Computed values

When the band of the Hf-O stretch of OH bonded to Hf (the lower in wavenumber of 2 such; one mode per cell) at the reacting site after the step O-HfCl2(OH)* + H2O → O-HfCl(OH)2* + HCl (earlier: HfCl4 binds at O-H and loses Cl as HCl, then H2O replaces the grafted group's Cl with OH, releasing HCl) on α-cristobalite SiO2(101) slab bearing 4.9 single silanols (≡Si-OH) per square nanometer of surface (1.6 nm² cell) is calculated with rev-vdW-DF2 (remark: such values missed their lab check in r2SCAN+rVV10; the product may have lower forms), the harmonic frequency ω is 552 1/cm.